amorphous TiO2 with 4.1×10¹⁴ OH/cm², reaction C3H9Si* + H2 → C3H10Si + H* at a full inhibitor layer of (dimethylamino)trimethylsilane (bound by SiMe3(NMe2) + H* → SiC3H9* + C2H7N; 3.4 per nm²), surface cell area 1.46 nm², p = 10 Pa by transition-state theory on ωB97M-V//r²SCAN+rVV10 (remark: r2SCAN+rVV10 missed its lab check on layers' densities and losses; one patch of a glass that a learned potential made; with estimated vibrations) -> log10 of the rate constant from the adsorbed state in s⁻¹ at 250 °C -12.0
gas-phase reaction [In(NMe2)]2 → 2 In(NMe2) by r²SCAN-D4//PBE0-D3(BJ) (remark: not checked against measurements) -> 298 K dissociation enthalpy 114.7 kJ/mol
gaseous GeF4(NMe3)⁺, doublet, in loosely held pieces, cation of: tetrafluoro(trimethylamine)germanium by ωB97X-D3(BJ) -> smallest Ge–F separation 1.688 Å, Ge-N internuclear distance 4.623 Å
wurtzite Al0.67Sc0.33N with B on 16.7% of the cation sites, (0001) film at -3% biaxial strain, one quasi-random Al24Sc16B8N48 cell by r²SCAN+rVV10 -> effective coordination of N atoms 2.9, mean bond distance of N to its bonded neighbours 1.777 Å
crystalline InGaZnO4 (R3m) at a substitutional Sb doping level of 3.1×10²¹/cm³ (In-site fraction 25%), crystalline, separate Ga and Zn layers, periodic dopants (q = 0), undoped r2SCAN cell, w/o SOC by TASK on r²SCAN geometries (remark: not checked against measurements) -> mean energy of the Sb p level in the conduction band (above the valence band edge) 6.18 eV, bottom of the Sb p level in the conduction band (above the valence band edge) 5.12 eV, top of the Sb p level in the conduction band (above the valence band edge) 7.11 eV, filling of the Sb p level in the conduction band 0.0 %, share on Sb of the Sb p level in the conduction band 38 %
a-Al2O3/a-InGaZn4O7 interface with a nearby oxygen vacancy, 5.0 Å from interface 1 in a-InGaZn4O7, coordinated by 1 Ga and 3 Zn by HSE06 (remark: one site in one model; this method missed its lab check) -> one third of the trace of the 69Ga hyperfine tensor A, atom with the most spin, charge state +1 1668.1 MHz
gas-phase reaction InMe2(OtBu) → InMe2 + OtBu by CCSD(T)//PBE0-D3(BJ) (remark: not checked against measurements) -> BDE at 298 K 349.0 kJ/mol
amorphous Si3N4 with surface densities of 4.3 NH2 and 4.3 NH per nm², reaction N-H* + Hf(MeCp)2Me(OMe) → N-Hf(MeCp)2Me* + MeOH (Hf(MeCp)2Me(OMe) = methoxo(methyl)bis(methylcyclopentadienyl)hafnium) at a full inhibitor layer of acetylacetone (enol) (bound by Hacac + NH2* → C5H7O2* + NH3; 3.4 per nm²), surface cell area 1.16 nm², p = 10 Pa by transition-state theory on optB88-vdW//r²SCAN+rVV10 (remark: not checked against measurements; from a constrained structure, not a true saddle; its edge-sharing tetrahedra may be unusually reactive; one patch of a glass that a learned potential made; the slab has a lower form; with estimated vibrations) -> log10 of the rate constant from the adsorbed state in s⁻¹ at 250 °C -71.8
tungsten silicide (W5Si3) (I4/mcm), off-center Cl_W, Wyckoff position 4b (W) by r²SCAN + defect scattering theory (remark: not checked against measurements; spin-orbit coupling would change it) -> orientationally averaged specific residual resistivity (dilute limit) 61.8 μΩ cm per at.%, residual resistivity increase per at.% of defects along [100], dilute limit 57.0 μΩ cm per at.%, out-of-plane (c-axis) residual resistivity per at.%, dilute limit 71.4 μΩ cm per at.%
ethyl mercaptan adsorbed on the clean (111) surface of nickel, coverage 1.20 per nm², reacted: split into C2H5S (on Ni) and H (on Ni), 1 S-H bond opened by rev-vdW-DF2 (remark: the same calculation in r2SCAN+rVV10 missed its lab check; other products may be lower) -> reactive adsorption energy from the gas (negative if exothermic) -2.34 eV
oxidative addition reaction PtCl2(CO) + CH4 → PtH(CH3)Cl2(CO) in the gas phase by transition-state theory with Eckart tunneling on r²SCAN-D4//ωB97X-D3(BJ) (remark: the same calculation in ωB97M-V missed its lab check on rates; may be far slower at low pressure) -> decadic logarithm of the reaction rate constant in cm³ per molecule per second at 100 °C in the high-pressure limit -20.0, decadic logarithm of the reaction rate constant in cm³ per molecule per second at 200 °C in the high-pressure limit -18.4, decadic logarithm of the reaction rate constant in cm³ per molecule per second at 300 °C in the high-pressure limit -17.3, decadic logarithm of the reaction rate constant in cm³ per molecule per second at 400 °C in the high-pressure limit -16.5
molybdenum phosphide (MoP4) (C2/c), crystal structure from r2SCAN, cell edges a, c, b in order of increasing length by r²SCAN + Boltzmann transport with a constant mean free path (remark: this method missed its lab check; its Fermi surface is small, so slight doping could change this greatly; the bands' parts of the mean Hall coefficient nearly cancel, so unequal scattering could change even its sign) -> 295 K Hall concentration (unsigned, from the mean Hall coefficient) 0.132 ×10²² cm⁻³, μH/λ at 295 K (mean free path λ in nm) 2.72 cm² V⁻¹ s⁻¹
amorphous Al2O3 with 7.2×10¹⁴ OH/cm², reaction O-H* + HfCl4 → O-HfCl3* + HCl at a full inhibitor layer of aniline (bound by aniline + OH* → C6H6N* + H2O; 4.5 per nm²), less one molecule per cell,, surface cell area 1.11 nm², p = 10 Pa by transition-state theory on rev-vdW-DF2//r²SCAN+rVV10 (remark: not checked against measurements; a higher saddle may lie on the way; from a constrained structure, not a true saddle; one patch of a glass that a learned potential made; the slab has a lower form; with estimated vibrations) -> log10 of the site-normalized net reaction rate in s⁻¹ at 150 °C, with competing channels neglected 1.0, log10 of the site-normalized net reaction rate in s⁻¹ at 250 °C, with competing channels neglected 0.9, log10 of the site-normalized net reaction rate in s⁻¹ at 350 °C, with competing channels neglected 0.7
corundum-type Ga2O3, substitutional antimony on the gallium site (Sb_Ga), q = +2, w/o free-carrier scattering, directional avg. by PBEsol (partly with r²SCAN force constants) + T-matrix and Boltzmann transport (remark: the same calculation in r2SCAN missed its lab check on dopants that give free carriers; the defect's scattering is probably a little low) -> defect concentration giving ΔκL/κL,0 = −10% at 300 K 1.7e+20 cm^-3
amorphous InGaZnO4 with a low mass density of 4.75 g cm⁻³, O atom (bonded to 1 In and 2 Ga; 3.06 Å from the defect) at interstitial H (charge -1; as H on metal; nearest metals Ga at 1.6 Å, In at 2.3 Å, Zn at 2.7 Å, Ga at 3.0 Å and Ga at 3.0 Å) by LAK on r²SCAN geometries (remark: such values missed their lab check; a learned potential made the glass; usually not the lowest form at this charge; includes a lasting rearrangement of the glass) -> electric quadrupole coupling constant C_Q of the O-17 nucleus 5.38 MHz
I_Sc in Al3Sc(111) (Al/Sc-terminated, site depth 4.9 Å) by BEEF-vdW on rescaled rev-vdW-DF2 geometries (remark: the same calculation in rev-vdW-DF2 missed its lab check on pure metals) -> formation energy of substitutional I on the Sc site relative to HI(g) − 1/2 H2(g) and Sc(s) 5.51 eV
ionization of the monoanion [TaF2(OH)4]⁻ to the dianion [TaOF2(OH)3]²⁻ and H⁺ in aqueous media by ωB97M-V/SMD//B3LYP-D4 with 12 explicit outer waters plus a DLPNO-CCSD(T) correction found without them (remark: the same calculation in ωB97M-V/SMD missed its lab check; the method's mean absolute error on like measurements is 1.9 log units) -> −log Ka at 25 °C 4.1
the aqueous oxidation of the Si-Ge bond of Si(GeH3)F2-GeH3 (a cluster model of SiGe) by HO2⁻, 3 further explicit waters, etchant at 1 mol/L, multistep oxidation by PBE0-D3(BJ)/SMD//B3LYP-D4 (remark: this method missed its lab check; another path, with a much lower barrier, may be taken instead; ωB97M-V's barriers for Ge and SiGe are far above those from measured etch rates) -> maximum Gibbs energy rise from the reactants or any minimum to a later transition state at 25 °C 27.7 kJ/mol, log₁₀(k_TST/s⁻¹) per bond (25 °C, [etchant] = 1 M) 7.9
hafnium zirconium oxide (HfZrO4) (Pc), carbon-hydrogen pair (C_O–H_i), polar orthorhombic phase, Hf and Zr in alternate (001) planes, charge -1, on the O site with 2 Hf at 2.12 to 2.24 Å and 2 Zr at 2.15 to 2.26 Å, atom: C with 1 H at 1.10 Å, 2 Hf at 2.18 to 2.20 Å, 2 Zr at 2.20 to 2.22 Å and 6 O at 2.62 to 2.82 Å, part of the defect by r2SCAN -> ground-state q_Bader(C) -1.48 e
12.5% Si-substituted monoclinic ZrO2, P21/c, with dopant layers occupying successive neighbouring cation planes perpendicular to c of the polar phase, Zr28Si4O64 supercell, zero stress by r²SCAN+rVV10 (remark: the monoclinic phase is strongly distorted) -> mean static relative permittivity at constant strain 19.7, lowest principal static dielectric constant at constant strain 16.5, intermediate principal component of the static permittivity tensor (clamped) 19.5, highest principal component of the static clamped-strain permittivity 23.1
clean Cu(111) surface, reaction Ru(EtCp)(NC4H4) → Ru(NC4H4)* + EtCp* (Ru(EtCp)(NC4H4) = (ethylcyclopentadienyl)(pyrrolyl)ruthenium), A = 0.88 nm² per cell by RPBE//r²SCAN+rVV10 (remark: r2SCAN+rVV10 missed its lab check on barriers; a lower, reacted state exists; crowded by its periodic images; the saddle may be that of another motion) -> energy barrier with respect to the adsorbed state 3.19 eV
α-quartz SiO2 (P3221), phosphorus-hydrogen pair (P_Si–H_i), charge state +1, total spin 1/2, approximate point group C1 by PBEsol on HSE06 geometries (remark: this charge is never the stable one) -> N↑ − N↓ summed over all H atoms 0.00 electrons, N↑ − N↓ summed over all O atoms 0.42 electrons, N↑ − N↓ summed over all P atoms 0.57 electrons, N↑ − N↓ summed over all Si atoms 0.01 electrons
(2×1) Si0.5Ge0.5(100) with one hydrogen atom chemisorbed on each atom of the surface dimers, etch step (*Ge)(*GeH)(*Si)SiF + HF(g) → (*GeH)(*Si)SiF2 + *GeH (HF breaking the Si-Ge back bond), initial coordination shell of Si: F at 1.61 Å, Si at 2.36 Å, two Ge at 2.39 and 2.46 Å, rupture of the 2.39 Å bond, supercell area 1.22 nm² by HSE06-D3(BJ)//r²SCAN+rVV10 (remark: not checked against measurements; one random arrangement of the alloy) -> pre-reaction adsorption energy (negative = favorable) -0.33 eV, relative energy of the product (separated reactants = 0) -0.50 eV
otherwise H-passivated Si(001)-2×1 surface, reaction SbCl3(g) → SbCl2* + Cl* (dissociative adsorption) at the two atoms of one dimer (bare Si and bare Si), A = 2.36 nm² per surface cell by HSE06-D3(BJ)//r²SCAN+rVV10 with a ωB97M-V cluster correction (remark: not checked against measurements) -> adsorption energy prior to reaction, negative for binding -0.73 eV, product energy referenced to the separated reactants -3.15 eV